Calculated properties

amorphous InGaZnO4, O atom (bonded to 2 In, 1 Ga and 1 Zn; 3.39 Å from the defect) (the lower in coupling of 2 such) at an O vacancy (charge 0; the missing O was bonded to 1 In, 1 Ga and 2 Zn; nearest metals In at 1.7 Å, Zn at 1.9 Å, Zn at 2.1 Å, Ga at 2.6 Å and In at 3.3 Å); HSE06 on r2SCAN geometries (remark: such values missed their lab check; a learned potential made the glass); ¹⁷O C_Q -2.89 MHz